Simulation summary

Formula, System, Method, Remark, Result
the gas-phase reaction Rh(Me-amd)(CO)2 + H2 → RhH(CO)2 + HMe-amd, "Me-amd: N,N'-dimethylacetamidinato", transition-state theory on PBE0-D3(BJ), not checked against measurements; the saddle lies below the separated products; a lower saddle may have been missed; oxidative addition wasn't searched, "log10(k′/s⁻¹), with k′ the pseudo-first-order rate constant at 100 Pa co-reactant and 300 °C -2.5; log10(k′/s⁻¹), with k′ the pseudo-first-order rate constant at 100 Pa co-reactant and 400 °C -1.5"
gas-phase reaction AlMeCl2 + NH3 → AlCl2(NH2) + CH4, -, transition-state theory on PBE0-D3(BJ), not checked against measurements; the barrier from the reactants' complex may be much higher, "log10(k′/s⁻¹), with k′ the pseudo-first-order rate constant at 100 Pa co-reactant and 200 °C 1.4; log10(k′/s⁻¹), with k′ the pseudo-first-order rate constant at 100 Pa co-reactant and 300 °C 1.5; log10(k′/s⁻¹), with k′ the pseudo-first-order rate constant at 100 Pa co-reactant and 400 °C 1.6"